First-principles data

compound	symmetry	method	lowering of the HSE06 energy gap when all spins are set parallel [eV]	HSE06 energy gap of the FM spin configuration [eV]
MnICl	C2/m, no. 12	HSE	0.30	3.49
AgNiF$_3$	Cmcm, no. 63	HSE	0.04	3.68
MgNi$_2$(BO$_3$)$_2$	Pnnm, no. 58	HSE	0.78	4.47
Li$_2$MnI$_4$	I$\bar{4}$2m, no. 121	HSE	0.23	4.28
CsFeF$_5$	Immm, no. 71	HSE	0.69	2.56
NaFeF$_4$	Cmmm, no. 65	HSE	0.27	4.42
Cs$_2$LiFeF$_6$	P4/mmm, no. 123	HSE	0.29	4.56
RbCrF$_4$	P4/mbm, no. 127	HSE	0.64	4.36
Sr$_2$MnO$_4$	I4/mmm, no. 139	HSE	1.27	1.18
BaFeF$_4$	Cmc2$_1$, no. 36	HSE	0.19	3.81
CsCrF$_4$	P4/mmm, no. 123	HSE	0.96	3.93
Mg3MnS4	Cmmm	HSE	0.26	2.98
pseudo-hollandite TlCr$_5$S$_8$	-	HSE	0.30	1.55
cubic CsMnF3	Pm-3m	HSE	1.42	4.66
Cs2NaFeF6	Fm-3m	HSE	0.01	5.30
FeF$_3$	R$\bar{3}$, no. 148	HSE	0.41	4.79